Simulation summary

WC run on BaNiZnBr6 (space group P312) finished: volume = 29.9 Å³/atom